Computed values

Within r2SCAN, GaSb (F-43m) (in biaxial tension in (110), equal strains in the plane, free along its normal) is found to have a bond distance r_Ga–Sb (bond with the largest elongation, ε_biaxial = 0%) of 2.657 Å, a bond distance r_Ga–Sb (bond with the largest elongation, ε_biaxial = 0.8%) of 2.672 Å, a bond distance r_Ga–Sb (bond with the largest elongation, ε_biaxial = 2%) of 2.697 Å, a bond distance r_Ga–Sb (bond with the largest elongation, ε_biaxial = 4%) of 2.741 Å, a bond distance r_Ga–Sb (bond with the largest elongation, ε_biaxial = 6%) of 2.787 Å and a bond distance r_Ga–Sb (bond with the largest elongation, ε_biaxial = 8%) of 2.833 Å.